{"formula": "NaSc2PS2", "sg": "#166", "xc": "r2SCAN+rVV10", "ΔHf [eV/atom]": -1.89}
{"formula": "mercury indium selenide (HgIn2Se2)", "sg": "#187", "xc": "DFT (r2SCAN)", "shear modulus G [GPa]": 9, "modulus of elasticity in tension [GPa]": 23}